DFT results

PET-OMAD-S (machine-learned potential) run on Y3CuSi2Al3 (space group P-62m, #189) finished: formation energy from the elements = -0.70 eV/atom